Calculated properties

Crystal	Symmetry	Functional	Remark	Bulk modulus B [GPa]
Co2CdSi	Cmmm	PBEsol	doubtful: it relaxed to a cell whose proportions differ from the given one's by over 8%	180
Ni2PtAuBi6	Pm	PBEsol	-	71
Co2Ag2Cu	R3m	SevenNet-l3i5 (machine-learned potential)	-	147
SrNiTeO6	P312	SevenNet-0 (machine-learned potential)	-	87
SrCaMo2O8	I-4	LDA	-	90
Pd6MnCoPt2Ni14	Fmm2	PET-OMat-S (machine-learned potential)	-	160
Ir2PdSn4	R-3m	SevenNet-l3i5 (machine-learned potential)	-	100
InAl2P2As	Imm2	PET-OMAD-S (machine-learned potential)	-	72
Pt2ZnAu	C2/c	PBEsol	-	210
Ag4Zn4Al3GaTe12	P1	PET-OMat-S (machine-learned potential)	-	41
NbW6Mo5	Immm	PET-OMAD-S (machine-learned potential)	-	269
Fe2CrMn	Immm	PET-OMat-S (machine-learned potential)	-	152
LaYCu2Si2	P-3m1	PET-OMat-S (machine-learned potential)	-	87
Ir21AlCd2	Immm	PET-MAD-S 1.6 (machine-learned potential)	-	259
PbZnTe2	P3m1	PET-OMAD-S+D3(BJ) (machine-learned potential)	-	32
Mg6PtAg2	P-3m1	PBEsol	-	60
Cu3AgZn2Si2S8	P1	PET-OMat-S+D3(BJ) (machine-learned potential)	-	83
V2CSn MAX phase	-	PBEsol	-	143
LiLuS2	R-3m	HSE06	-	53
Y2VAsO8	I-4m2	PBEsol	-	137
BeCdSnSiP4	I-4	PET-OMat-S+D3(BJ) (machine-learned potential)	-	78
ZrTeSe4	C2/m	MACE-MPA-0+D3(BJ) (machine-learned potential)	-	28
Ti3VMoC5	Cm	PET-OMAD-S (machine-learned potential)	-	269
Au2Ag3	C2/m	MACE-MPA-0 (machine-learned potential)	-	98
TaWS2Te2	P-6m2	HSE06+D3(BJ)	-	63
CsRbPdS2	Imm2	PET-MAD-S 1.6 (machine-learned potential)	-	35
Cu11Al	P-62m	SevenNet-0 (machine-learned potential)	-	136
SrMg2SnSi	I4mm	LDA	-	51
FeIr2Pd	R-3m	PBEsol	-	283
Na2TiF6	P-31m	LDA	-	63
PdPt2Al	P4/mmm	r2SCAN	-	226
Nb2WSi6	C222	PET-OMAD-S (machine-learned potential)	-	179